Crystal; Case; Method; Remark; Thermodynamically stable charge state with EF at the valence band maximum of amorphous In3GaZn2O8 [e]; Equilibrium defect charge in the n-type limit, EF = EC of amorphous In3GaZn2O8 [e]
O_i near the a-Al2O3/a-In3GaZn2O8 interface; 2.5 Å into the amorphous In3GaZn2O8 from interface 2, bonded to 1 Ga + 2 In + 1 Zn at charge +1, bonded to 3 In + 1 Zn at charge -2; r2SCAN; "one site in one model; shallow levels aren't counted"; 0.00; -2
Mg-on-In substitutional defect near the amorphous HfO2/amorphous In3GaZn2O8 heterointerface; 1.1 Å into the amorphous In3GaZn2O8 from interface 2, at a site bonded to 6 O; HISS; "one site in one model; shallow levels aren't counted"; 1; -1